| Compound | Space group | Case | Method | Remark | Result | measured |
|---|---|---|---|---|---|---|
| hexagonal ordered Ta0.6Nb0.4N | No. 187 | neutral Ta-on-Nb antisite (TaNb), 40-atom cell, from the pure elements | r2SCAN-L | doubtful: it includes the strain energy of another functional's geometry | energy of formation 0.04 eV | - |
| cubic CdCaRb2F6 | No. 225 | Cd-site In (InCd), 1 in 4 | PBEsol | - | substitutional energy 0.83 eV | - |
| monoclinic ZnIn2S4 (zinc indium sulfide) | No. 8 | - | rev-vdW-DF2 | - | lattice parameter a 6.751 Å; lattice parameter b 3.898 Å; length of lattice vector c 12.51 Å; density ρ 4.342 g/cm3; average nearest-neighbor distance 2.459 Å; average distance d_avg from S to the 3 nearest atoms 2.508 Å | ZnIn2S4 ((III)a layered polytype, R3m): density = 4.42 g/cm³ |
| monoclinic V2In2O7 | No. 12 | - | EV93 | doubtful: the gap is so narrow that the bands may be inverted | orientationally averaged effective hole mass (harmonic average) 1.377 m0 | - |
| tetragonal ordered Ca4As2.5P0.5 | No. 82 | neutral Ca-site vacancy (VCa) (site 1 of 2), 28-atom cell, from the pure elements | PET-OMat-S (machine-learned potential) | - | energy of formation 2.67 eV | - |
| NaReF6 | Fm-3m | (001) surface, 12.6 Å film | HSE06 | - | maximum site-projected spin moment 1.139 Bohr magnetons | - |
| Au8InSn2 | C2/m | (100) surface, 7.4 Å film | LDA | - | D(E) averaged from about 0.2 eV below to about 0.2 eV above EF 0.403 states/eV per atom | - |
| orthorhombic ZnPt3La4 | No. 25 | Zn-site Hg (HgZn), 1 in 4 | r2SCAN+SOC | - | D(E) averaged from about 0.4 eV below to about 0.4 eV above EF 0.745 states/eV per atom | - |
| tetragonal Pd7MgAs2Te2 | No. 139 | Te-site S (STe), 1 in 4 | r2SCAN | - | substitutional energy 0.63 eV | - |
| Pd2Si | P31m | Rh substituting for Pd (4-fold site), 1 in 18 | r2SCAN-L | - | D(E) averaged from about 0.4 eV below to about 0.4 eV above EF 0.273 states/eV per atom | - |
| tetragonal LaVO4 (lanthanum vanadate) | No. 88 | (001) surface plane, 8.9 Å film | HISS | - | EA 3.19 eV | - |
| monoclinic RuPS (001) | No. 14 | 5.4 Å film | BLYP | doubtful: it includes the strain energy of another functional's geometry | surface energy γ 0.55 J m-2 | - |